First-principles data

monoclinic ZrO2 in P21/c, Cl on O's site next to Nb on Zr's site, charge -1, spin 1/2, on the O site with 3 Zr at a mean 2.09 Å, about C1 symmetry, nucleus: Zr with 7 O at 2.11 to 2.31 Å, 3.02 Å from the atom with the most spin by DD-PBE0 on HSE06 geometries (remark: not checked against measurements) → quadrupole coupling eQVzz/h of ⁹¹Zr -11.0 MHz